First-principles data

Task: estimate the SevenNet-l3i5 (machine-learned potential) result for ordered CaSn0.5Ge0.5S2 [#10].
Answer: formation energy from the elements -1.13 eV per atom

Q: What does r2SCAN meta-GGA give for Al2SbBi [#122]?
A: The formation energy from the elements is -0.14 eV per atom.

Task: estimate the HSE06 hybrid DFT result for Ti5S4 [I4/m].
Answer: formation energy from the elements -1.39 eV per atom

Q: What does MS-PBEl give for MnAsS4 [#12] (remark: doubtful: it includes the strain energy of another functional's geometry)?
A: The formation energy from the elements is -0.28 eV per atom.